With HSE06, we obtain for K3PbCe3S8 in R-3m, rhombohedral a computed Eg of 1.18 eV.

With r²SCAN+rVV10 with HSE06 band edges, we obtain for the Cs2S (001)/BiInO3 (100) heterojunction (remark: this method missed its lab check) a band offset CBM(Cs2S) − CBM(BiInO3) of 0.46 eV.

With r2SCAN, we obtain for AuAs2 in C2/c a principal EFG component Vzz at the Au site of 33.7 ×10²¹ V/m², an EFG asymmetry parameter η at the Au site of 0.15, a magnitude of the Au quadrupole coupling constant of 446 MHz and a max. NQR freq. (Au) of 224 MHz.

With r2SCAN, we obtain for YTiIrO6 in C2/c, monoclinic a Curie–Weiss temperature of 7.1 K and a smallest spin wave velocity of 1.9 km/s.

Calculations on Zr6FeIn2 in P-62m, hexagonal with r²SCAN + SOC yield a MAE density of 0.078 MJ/m³ and a magnetic anisotropy energy (MAE) of 0.095 meV per magnetic atom.

With r2SCAN, we obtain for Ta2Ru3Pt2 in C2/m, monoclinic an EFG asymmetry parameter η at the Ta site of 0.63, a principal EFG component Vzz at the Pt site of 5.27 ×10²¹ V/m² and an EFG asymmetry parameter η at the Pt site of 0.24.

Calculations on MgSiAs2 (101) deposited on ZnSnP2 (101), fit 2 with r²SCAN+rVV10 yield a potential energy step across the interfacial dipole layer of -0.30 eV.

Calculations on A-site-ordered perovskite BiCu3Cr4O12 with r2SCAN yield a magnon stiffness of 598 meV Å² and an exchange stiffness coefficient of 7.4 pJ/m.

With r2SCAN, we obtain for ordered Hg0.25Zn0.75S in Pmn21, orthorhombic a principal EFG component Vzz at the Hg site of -2.23 ×10²¹ V/m², an EFG asymmetry parameter η at the Hg site of 0.08, a magnitude of the Hg quadrupole coupling constant of 20.9 MHz and a max. NQR freq. (Hg) of 10.5 MHz.

Calculations on BaSn2O3 in C2/c, monoclinic with r²SCAN + SOC yield an intrinsic carrier concentration ni at T = 600 K of 3.4e+14 cm⁻³.

With r2SCAN, we obtain for the 193Ir Mössbauer parameters of Y2IrAgC in P4/mmm, tetragonal a quadrupole splitting (QS) at the Ir site of -9.78 mm/s, a principal EFG component Vzz at the Ir site of -63.4 ×10²¹ V/m² and an EFG asymmetry parameter η at the Ir site of 0.00.

Calculations on fluorite CeO2 (r2SCAN-optimized structure) with G0W0 from HSE06 yield a computed Eg of 3.78 eV. In experiments on it, the band gap is 3.2 eV (bulk).

Calculations on RbZn2(BO3)Br2 in R32 (at 300 K) with r2SCAN yield a κ_lat (a axis) of 1.3 W/(m K), a lattice thermal conductivity along [010] of 1.3 W/(m K) and a κL,c of 0.74 W/(m K).

With r²SCAN with HSE06 band edges, we obtain for substitutional niobium on the zirconium site (Nb_{Zr}) in CaY2ZrO6 in R3, rhombohedral a charge-state transition level (0/1+) referenced to the VBM of 4.63 eV, a charge-state transition level (0/1+) under the CBM of 1.60 eV, a charge-state transition level (1-/0) referenced to the VBM of 5.11 eV, a charge-state transition level (1-/0) under the CBM of 1.12 eV, a charge-state transition level (2-/1-) referenced to the VBM of 5.55 eV and a charge-state transition level (2-/1-) under the CBM of 0.68 eV.

With r²SCAN+rVV10 with HSE06 band edges, we obtain for Ta on W's site in WOF4 in I4 (in the growth that favours it most) (remark: further charges may be stable) a formation energy with the Fermi level at midgap of 1.98 eV.

With r²SCAN with HSE06 band edges, we obtain for substitutional hafnium on the indium site (Hf_{In}) in ZnInGaO4 in R3m, rhombohedral (remark: further charges may be stable) a charge-state transition level (0/1+) referenced to the VBM of 2.98 eV.